Li6Pu2O7 (space group P-1); DFT (r2SCAN); computed band gap: 1.1 eV
KIn2CrF6 (space group Pnnm); hybrid DFT (HSE06); computed band gap: 3.7 eV
NaCr3S5 (space group C2/m); DFT (r2SCAN); computed band gap: 1.3 eV
BaCe2PdS5 (space group I4/mcm); hybrid DFT (HSE06); computed band gap: 0.4 eV
Fr2LiCr3F12 (space group R-3m); r2SCAN+U; computed band gap: 3.0 eV
NaMn7O12 (space group Im-3); hybrid DFT (HSE06); computed band gap: 0.0 eV
Fe13O15 (space group P-1); hybrid DFT (HSE06); computed band gap: 1.9 eV
C22H12Cl2 (space group P21/c); hybrid DFT (HSE06); computed band gap: 1.1 eV